SnWO5 [Pm], (010)-plane biaxial strain: +0.75% by DFT-r2SCAN => a 3.821 angstrom, b lattice parameter 3.774 angstrom, cell length c 6.746 angstrom, ρ_calc 6.588 g/cm^3, mean nearest-neighbor separation 1.894 angstrom, smallest first-neighbour distance of tungsten 1.799 angstrom
HfNbS4, 2D form, uniaxial Δa/a0 = -1.2%, with a the shortest lattice vector by DFT-PBEsol => a 3.394 angstrom, b lattice parameter 6.003 angstrom, mean nearest-neighbor separation 2.475 angstrom, distance between the outermost atomic planes 3.027 angstrom, smallest first-neighbour distance of sulfur 2.468 angstrom, longest S–X distance (X = first-shell neighbor) 2.518 angstrom
Ta2NbN3 [Pmm2], uniaxial [010] strain of +3% by DFT-PBEsol => a 2.881 angstrom, b lattice parameter 9.252 angstrom, cell length c 5.130 angstrom, ρ_calc 12.07 g/cm^3, mean nearest-neighbor separation 2.078 angstrom, smallest first-neighbour distance of tantalum 2.022 angstrom
Al3Ta3N8 [P-6], P = 10 GPa by DFT (LDA) => a 8.053 angstrom, cell length c 3.213 angstrom, ρ_calc 6.771 g/cm^3, mean nearest-neighbor separation 1.839 angstrom, smallest first-neighbour distance of tantalum 1.863 angstrom, longest Ta–X distance (X = first-shell neighbor) 1.951 angstrom
cubic PbZrO3 [Pm-3m], at 12 GPa by DFT-PBE => a 4.096 angstrom, ρ_calc 8.373 g/cm^3, mean nearest-neighbor separation 2.217 angstrom, smallest first-neighbour distance of lead 2.896 angstrom, longest Pb–X distance (X = first-shell neighbor) 2.896 angstrom, volumetric strain -6.427 % [experiment: PbZrO3 (cubic perovskite, Pm-3m) at ambient pressure: density = 7.9826 g/cm³ (520 K, X-ray density from lattice constant); PbZrO3 (cubic, Pm-3m) at ambient pressure: a = 4.15 Å (573 K)]
YSc2InN4 [R-3m], -3.6% uniaxial strain along [0001] by DFT-PBEsol => a 3.306 angstrom, cell length c 30.57 angstrom, ρ_calc 6.020 g/cm^3, mean nearest-neighbor separation 2.271 angstrom, smallest first-neighbour distance of yttrium 2.357 angstrom, longest Y–X distance (X = first-shell neighbor) 2.357 angstrom
ordered In0.75Ga0.125Al0.125N [P3m1] by DFT-PBEsol => a 6.866 angstrom, cell length c 5.568 angstrom, ρ_calc 6.556 g/cm^3, mean nearest-neighbor separation 2.006 angstrom
MgZn4O5 [R3m], +1.5% biaxial strain in the (0001) plane by DFT-PBE => a 3.321 angstrom, cell length c 39.52 angstrom, ρ_calc 4.829 g/cm^3, mean nearest-neighbor separation 2.007 angstrom, smallest first-neighbour distance of magnesium 1.997 angstrom, longest Mg–X distance (X = first-shell neighbor) 2.005 angstrom
FeB3N4 [P-6m2], at 1.5 GPa by PBE+D3(BJ) => a 2.686 angstrom, cell length c 12.46 angstrom, ρ_calc 3.076 g/cm^3, mean nearest-neighbor separation 1.551 angstrom, smallest first-neighbour distance of iron 1.551 angstrom, longest Fe–X distance (X = first-shell neighbor) 1.551 angstrom
rubidium hexafluoroarsenate [R-3], P = 6 GPa by DFT-PBE => a 5.205 angstrom, ρ_calc 4.102 g/cm^3, mean nearest-neighbor separation 1.909 angstrom, smallest first-neighbour distance of fluorine 1.763 angstrom, longest F–X distance (X = first-shell neighbor) 1.763 angstrom, volumetric strain -22.85 %
Pb6SSe2Te3 [C2/m] by DFT-PBEsol => a 7.641 angstrom, b lattice parameter 13.23 angstrom, cell length c 7.632 angstrom, ρ_calc 8.293 g/cm^3, mean nearest-neighbor separation 3.052 angstrom, lattice angle β of the conventional cell 109.5 °
manganese aluminum [Pm-3m] by DFT-PBEsol => a 2.915 angstrom, ρ_calc 5.491 g/cm^3, mean nearest-neighbor separation 2.525 angstrom, smallest first-neighbour distance of manganese 2.525 angstrom, longest Mn–X distance (X = first-shell neighbor) 2.525 angstrom [experiment: a = 2.98 Å (CsCl type); MnAl (τ (L1_0), P4/mmm): density = 5.2 g/cm³]
ordered In0.5Ga0.5Se0.75Te0.25, 2D form by DFT-PBEsol => a 3.919 angstrom, b lattice parameter 6.807 angstrom, mean nearest-neighbor separation 2.525 angstrom, distance between the outermost atomic planes 5.306 angstrom, smallest first-neighbour distance of tellurium 2.624 angstrom, longest Te–X distance (X = first-shell neighbor) 2.794 angstrom
DySmFe17 [R3m] by DFT-PBE => a 8.469 angstrom, cell length c 12.44 angstrom
K2CaH2Br2 [P4/mmm] by PBE+D3(BJ) => a 4.506 angstrom, cell length c 9.670 angstrom, ρ_calc 2.368 g/cm^3, mean nearest-neighbor separation 2.688 angstrom
ordered LiAgSnSb1.5As0.5 [Fmm2] by DFT-PBE => a 9.257 angstrom, b lattice parameter 9.419 angstrom, cell length c 12.48 angstrom, ρ_calc 5.537 g/cm^3, mean nearest-neighbor separation 2.719 angstrom, smallest first-neighbour distance of lithium 2.735 angstrom
Mo2S3Se [P3m1], -1.5% biaxial strain in the (0001) plane by PBE+D3(BJ) => a 3.131 angstrom, cell length c 12.30 angstrom, ρ_calc 5.838 g/cm^3, mean nearest-neighbor separation 2.411 angstrom, smallest first-neighbour distance of selenium 2.511 angstrom, longest Se–X distance (X = first-shell neighbor) 2.511 angstrom
Na2Hg2CSe [P-6m2] by DFT (LDA) => a 4.312 angstrom, cell length c 7.756 angstrom, ρ_calc 7.156 g/cm^3, mean nearest-neighbor separation 2.645 angstrom
SnGeSi2O8 [P1], +1% biaxial strain in the (001) plane by DFT-PBE => a 5.198 angstrom, b lattice parameter 5.209 angstrom, cell length c 7.397 angstrom, ρ_calc 3.113 g/cm^3, mean nearest-neighbor separation 1.691 angstrom, smallest first-neighbour distance of tin 1.954 angstrom
MnCoGeSi [P21], (001)-plane biaxial strain: +2% by DFT-PBEsol => a 4.628 angstrom, ρ_calc 7.470 g/cm^3
W3MoS8 [P-6m2], -2.25% biaxial strain in the (0001) plane by PBE+D3(BJ) => a 3.082 angstrom, cell length c 24.44 angstrom, ρ_calc 7.465 g/cm^3, mean nearest-neighbor separation 2.392 angstrom, smallest first-neighbour distance of sulfur 2.386 angstrom, longest S–X distance (X = first-shell neighbor) 2.394 angstrom
Mn2AuZn [P4/mmm] by DFT-PBE => a 3.230 angstrom, cell length c 5.812 angstrom, ρ_calc 10.19 g/cm^3, mean nearest-neighbor separation 2.689 angstrom, smallest first-neighbour distance of manganese 2.671 angstrom, longest Mn–X distance (X = first-shell neighbor) 3.230 angstrom
hexagonal close-packed osmium, P = 4 GPa by DFT-PBE => a 2.744 angstrom, cell length c 4.334 angstrom, ρ_calc 22.35 g/cm^3, mean nearest-neighbor separation 2.685 angstrom, smallest first-neighbour distance of osmium 2.685 angstrom, longest Os–X distance (X = first-shell neighbor) 2.744 angstrom [experiment: Os (hcp, P63/mmc) at ambient pressure: a = 2.735, c = 4.318 Å, density = 22.48 g/cm³ (293 K)]
ordered Si0.25Ge0.75O2 [C2] by DFT-r2SCAN => a 7.045 angstrom, b lattice parameter 7.041 angstrom, cell length c 7.024 angstrom, ρ_calc 3.564 g/cm^3, mean nearest-neighbor separation 1.694 angstrom, lattice angle β of the conventional cell 90.01 °